First-principles data

melt-quenched amorphous InGaZnO4 (quench rate 3 K/ps), H atom (of a hydroxyl; nearest O at 0.997 and 1.60 Å; its O has Zn at 1.88 Å (which has 4 O), In at 2.20 Å (6 O)) at an O vacancy holding two H (charge +2; as one H on metal and a hydroxyl; the missing O was bonded to 1 In, 1 Ga and 2 Zn; nearest metals Ga at 1.9 Å, Zn at 2.1 Å, Zn at 2.5 Å, In at 2.6 Å and Ga at 3.5 Å) by HSE06 on r2SCAN geometries (remark: such values missed their lab check, which had only other elements; a learned potential made the glass; includes a lasting rearrangement of the glass) → ²H QCC (C_Q) 0.197 MHz, asymmetry parameter of the nuclear quadrupole interaction 0.04